the gas-phase reaction Mg(nPr)2 → MgH(nPr) + propene | transition-state theory on ωB97M-V//PBE0-D3(BJ) (remark: not checked against measurements) | log10 of the high-pressure rate constant in s⁻¹ (200 °C): -1.5 | log10 of the high-pressure rate constant in s⁻¹ (300 °C): 1.1 | log10 of the high-pressure rate constant in s⁻¹ (400 °C): 3.0
amorphous In-Ga-Zn oxide (In:Ga:Zn = 3:1:2), O atom (neighbours Zn at 1.94 Å (which has 4 O), In at 2.08 Å (5 O), In at 2.13 Å (5 O); 2.63 Å from the defect) at an O vacancy holding two H (charge 0; as two H on metals; the missing O was bonded to 4 In; nearest metals In at 1.9 Å, In at 2.2 Å, In at 2.4 Å, In at 2.4 Å and Ga at 3.4 Å) | HSE06 ΔSCF on r²SCAN geometries (remark: not checked against measurements; a learned potential made the glass) | core-level O 1s binding-energy shift (relative to its element's mean in the defect-free film): -0.66 eV
gas-phase reaction BiCl2(OH) → BiCl2 + OH | PBE0-D3(BJ) | Bi-O distance to the leaving ligand in the reactant: 2.033 Å | total Wiberg-Mayer bond order to the leaving ligand: 0.81 | relaxed force constant of the bond that breaks: 302 N/m | Bader charge on the leaving ligand in the reactant: -0.57 e | electronic dissociation energy to unrelaxed fragments: 327 kJ/mol
reaction of adsorbed H$_2$ with adsorbed F to form adsorbed HF and adsorbed H on ruthenium (0001) | optB88-vdW//rev-vdW-DF2 (remark: the same calculation in rev-vdW-DF2 missed its lab check) | activation barrier from the separately adsorbed reactants: 0.42 eV
low quartz (SiO$_2$), C$_\text{Si}$-H$_\text{i}$ associate, charge 0, spin 1/2, about C1 symmetry, nucleus: O with 1 C at 1.37 Å and 1 Si at 1.65 Å, 1.37 Å from the atom with the most spin | hybrid DFT (HSE06) (remark: this charge is never the stable one) | principal ¹⁷O hyperfine value (smallest in size): 5.85 MHz | principal ¹⁷O hyperfine value (middle in size): 6.76 MHz | principal ¹⁷O hyperfine value (largest in size): -43.8 MHz | core-polarization part of the isotropic ¹⁷O hyperfine coupling: 11.9 MHz
glassy In$_2$O$_3$, 17 O atoms (those within 4 Å of the defect) at an O vacancy holding two H (charge 0; as two H on metals; the missing O was bonded to 4 In; nearest metals In at 2.1 Å, In at 2.4 Å, In at 2.7 Å, In at 2.8 Å and In at 3.5 Å) | DFT (r2SCAN) (remark: not checked against measurements; a learned potential made the glass; includes a lasting rearrangement of the glass) | mean initial-state O 1s binding-energy shift (relative to the same atoms without the defect): 0.06 eV
Si-terminated bare CoSi$_2$(111) surface (outermost trilayer Si-Co-Si), Cl atom (in BCl2; bonded to B, and to Si of the surface) of reacted BCl3 (split into BCl2 (on Co and Si) and Cl (on Co and Si)), at a coverage of 0.91/nm² | PBEsol ΔSCF on r²SCAN+rVV10 geometries (remark: its lab check passed, but had no case like this; other products may be lower) | core-level Cl 2p3/2 binding energy (from the Fermi level, calibrated to one measured line): 199.28 eV
Os (P6$_3$/mmc), isolated [0001] wire in vacuum, 0.73 nm in diameter,, periodic cell containing 13 atoms | PBEsol on rescaled r²SCAN geometries (remark: functionals differ widely on its moments) | largest atomic magnetic moment: 0.00 μB
a Ga dangling bond (backed by three N) near the interface of SiO2 on the polar faces of GaN, 0.7 Å into the GaN from interface 1, the Ga face, (0001), of GaN against SiO2, total charge 0, reaction: Ga• + H2O → Ga-OH + H | HISS + transition-state theory with a kT/h prefactor (remark: one path at one site in one model; the released atom ends up bonded, not free; an end point may not be fully relaxed; may include a change elsewhere in the stack; not checked against measurements) | log10 of the zero-point-corrected forward rate per second (at 125 °C): -7.6 | log10 of the zero-point-corrected forward rate per second (at 400 °C): 1.0
CH$_2$C* decomposition to CH$_2$* and C* over Si/Ti-terminated TiSi$_2$(131) (C54 phase, a < b < c) | harmonic transition-state theory on r²SCAN+rVV10//rev-vdW-DF2 (remark: the same calculation in rev-vdW-DF2 missed its lab check on barriers; the surface itself rearranges) | log10 of the backward rate constant in s⁻¹ (300 °C, per site at unit coverages): 0.5
2×1 reconstruction of the clean Si(001) surface, reaction SiH4(g) → SiH3* + H* (dissociative adsorption) at neighbouring atoms of two dimers in one row (bare Si and bare Si), in-plane supercell area 2.36 nm² | HSE06-D3(BJ)//r²SCAN+rVV10 (remark: not checked against measurements; a state with two lone dangling bonds may have a lower, spin-polarized form) | reaction energy (from the separated reactants to the product): -2.14 eV
gaseous NiCl(NCMe), name: (acetonitrile)chloronickel | ωB97M-V//ωB97X-D3(BJ) (remark: not checked against measurements; spin-contaminated) | adiabatic electron affinity: 0.59 eV
clean Cu(111) surface, reaction Zr(NMe2)4 → C8H23N4Zr* + H* (by C-H scission; Zr(NMe2)4 = tetrakis(dimethylamido)zirconium), in-plane cell area 0.88 nm² | r²SCAN+rVV10 (remark: this method missed its lab check on barriers; crowded by its periodic images) | activation barrier (from the adsorbed state): 0.86 eV | transition-state energy (relative to the separated reactants): -1.21 eV
glassy Ga$_2$O$_3$, Ga atom (bonded to 4 O at 1.81 to 1.88 Å), melt-quench model no. 4, without defects | DFT (r2SCAN) (remark: such values missed their lab check; a learned potential made the glass) | quadrupole coupling C_Q of ⁷¹Ga: -20.0 MHz | field-gradient asymmetry η: 0.39
H$_2$S adsorbed on bare θ-TaN(0001), ending in Ta, intact molecule, surface coverage 1.12 nm^-2 | r²SCAN+rVV10 (remark: the surface is metastable, as it has a lower form; at best metastable, as a reacted form is lower in r2SCAN+rVV10) | shortest bond from adsorbate S to surface Ta: 2.47 Å | largest change in S-H bond length on adsorption: 0.033 Å
w-Al$_{0.75}$Sc$_{0.25}$N with 6.25% Si and 2.08% compensating vacancies on the cation sublattice, (0001) layer biaxially strained by +1%, one quasi-random Al$_{32}$Sc$_{12}$Si$_3$N$_{48}$ structure, one polar domain | r²SCAN+rVV10 (remark: not checked against measurements) | elastic constant C11: 312 GPa | elastic constant C12: 135 GPa | elastic constant C13: 117 GPa | elastic constant C33: 218 GPa | elastic constant C44: 107 GPa